When gaseous YBr2(NH2)⁺ (doublet, cation of: amidodibromoyttrium) is calculated with ωB97X-D3(BJ), the shortest central atom–ligand distance d(Y–Br) is 2.505 angstrom, the longest Y–Br distance from the central atom to a ligand is 2.538 angstrom, the r(Y-N) is 2.312 angstrom, the bond angle ∠(Br–Y–Br) is 115 deg, the smallest Br–Y–N bond angle is 76 deg and the maximum bond angle θ(Br-Y-N) is 104 deg.